DFT results

fluorinated monoclinic HfO2(001), with 7.6 bridging F per nm², recoil ejection of HfF2 from the surface, kick along the outward normal to the group HfF2 as a whole with ligands that it shared with its neighbours, which has 4 Hf-O and 2 F-Hf bonds to the surface and whose Hf lies 1.13 Å below the highest atom, 1.06 nm² cell at 0 K
functional: r²SCAN
mean Bader charge of the O bonded to it (before the kick): -1.28 e